Calculated properties

YScInN₃, (010)-oriented film, about 7 Å thick (on the ordered crystal's own axes), with Al for the outermost Y; r²SCAN; E_vac − E_VBM 4.80 eV
Sn₃Se₂S₄ (P1̄), 2D sheet, 1 layer; r²SCAN+D3(BJ); enthalpy of formation -0.46 eV per atom
Sc₄SeTe₂S₃, 2D sheet; PBE (remark: doubtful); E_vac − E_VBM 4.83 eV
HfZrAl₆ (Cmcm); PBEsol (remark: doubtful: it relaxed to a cell whose proportions differ from the given one's by over 8%); mean atomic volume 17.0 A^3/atom
rock-salt GeC (001) (Fm3̄m), 6.5 Å film; r²SCAN; avg. NN distance rNN 2.141 Å; film thickness (nucleus to nucleus) 4.284 Å; shortest interatomic distance d_min 2.140 Å
Hf₃GeO₈ (P4̄3m), neutral Hf-site vacancy, 24-atom cell, from the pure elements; PBEsol (remark: doubtful: it includes the strain energy of another functional's geometry); defect formation enthalpy ΔHf 17.00 eV
CoAg₂Cu (110) (P4mm), 3.8 Å film; PBEsol; work function φ 4.71 eV
NaLi₃H₈N₄ (I4̄), neutral Li-site vacancy (6-fold site), 32-atom cell; PBEsol; mean outward relaxation of the nearest neighbours around the defect 0.026 Å; largest displacement of a host atom 0.538 Å
half-Heusler YNiBi (110) (F4̄3m), 11.3 Å film; r²SCAN; E_surf 1.21 J/m²
eskolaite (Cr₂O₃), neutral O self-interstitial, 40-atom cell; PBEsol; total spin moment ms of the cell 0.000 μ_B; largest on-site spin moment 2.110 μ_B
Sr2N (R-3m), (11-20) surface, 5.7 Å film; PBE; work function φ 1.95 eV
MnZn4Se5 (R3m), (11-20) surface, 6.1 Å film; r²SCAN; net magnetization 0.50 μ_B/atom
InGaSTe, sheet; HSE06; theoretical band gap 0.71 eV
hexagonal close-packed Cd (101̄1), 11.9 Å film; PBE; avg. NN distance rNN 3.004 Å; shortest interatomic distance d_min 3.004 Å
B₆N₃As₂P (P31m); PBE; theoretical band gap 0.19 eV
CdHgZn₂S₄ (Cm); PBEsol; mean atomic volume 22.0 A^3/atom
Ga₄N₃P (P3m1), Ge incorporated on the P sublattice, 1 in 4; r²SCAN (remark: doubtful); electronic density of states near the Fermi level (within about 0.4 eV) 0.074 states/eV per atom
zircon (ZrSiO₄), (110)-oriented surface, 9.4 Å film; r²SCAN; E_vac − E_VBM 8.14 eV
ScAlN₂ (112̄0) (R3̄m), 9.1 Å film; PET-OMat-S (machine-learned potential); E_surf 2.46 J/m²
Li₂TaNbO₆ (R3), Zn incorporated on the Li sublattice (site 1 of 2), 1 in 8; PBE (remark: doubtful); total spin moment ms of the cell 0.256 μ_B; largest on-site spin moment 0.051 μ_B
InGaSb2 (P3m1), (11-20) surface, 8.9 Å film; PBEsol; E_surf 0.40 J/m²
NiAg₃ (110) (P4/mmm), 8.0 Å film; PBEsol; E_surf 1.30 J/m²
cubic CoGe (001), 9.3 Å film; PBE; avg. NN distance rNN 2.366 Å; film thickness (nucleus to nucleus) 7.903 Å; shortest interatomic distance d_min 2.325 Å
Hf₂CN (R3̄m), neutral Hf-site vacancy, 52-atom cell; PBEsol; electronic density of states near the Fermi level (within about 0.4 eV) 0.192 states/eV per atom